[r2SCAN] Nb4VGeB2 (I4/mcm, tetragonal): theoretical energy gap = 0.00 eV
[r2SCAN] Ag3SCl (Pm-3m, cubic): volume per atom = 22.5 Å³ per atom